Calculated properties

Compound	System	Theory	Remark	Result
gaseous Ga(CH2tBu)Cl	name: chloro(neopentyl)gallium	ωB97M-V//ωB97X-D3(BJ)	not checked against measurements	adiabatic ionization energy 6.55 eV
gaseous WO2H2	name: dihydridodioxotungsten	B2GP-PLYP-D3(BJ)//ωB97X-D3(BJ)	not checked against measurements	adiabatic ionization energy 11.95 eV; EA_v 1.41 eV; adiabatic electron affinity EA_ad 1.81 eV; vertical detachment energy of the anion 2.35 eV
gaseous IrCl2Br	name: bromodichloroiridium	PBE0-D3(BJ)//ωB97X-D3(BJ)	not checked against measurements; a ground state's spin is unsure	adiabatic ionization energy 9.34 eV; adiabatic electron affinity EA_ad 3.25 eV; vertical detachment energy of the anion 3.43 eV
gaseous Mn(O2CH)2	name: bis(formato)manganese	B2GP-PLYP-D3(BJ)//ωB97X-D3(BJ)	not checked against measurements	adiabatic ionization energy 9.05 eV
gaseous ZrFCl2	name: dichlorofluorozirconium	r²SCAN-D4//ωB97X-D3(BJ)	not checked against measurements	adiabatic ionization energy 7.82 eV; EA_v 0.98 eV
gaseous SbCl(NHMe)	name: chloro(methylamido)antimony	ωB97M-V//ωB97X-D3(BJ)	not checked against measurements	adiabatic ionization energy 7.05 eV
gaseous OsF6	name: osmium hexafluoride	ωB97M-V//ωB97X-D3(BJ)	not checked against measurements	adiabatic ionization energy 12.52 eV; EA_v 5.34 eV; adiabatic electron affinity EA_ad 5.63 eV
gaseous Ru(OH)2	name: dihydroxoruthenium	B2GP-PLYP-D3(BJ)//ωB97X-D3(BJ)	not checked against measurements; a ground state's spin is unsure	adiabatic ionization energy 8.63 eV